Within DFT-PBE, a (010) slab of silica (space group Pna2₁) (7.1 Å slab) is found to have a mean distance to the nearest neighbour of 1.589 Å, a distance between the film's outermost nuclei of 6.140 Å and a shortest distance between two atoms of 1.523 Å.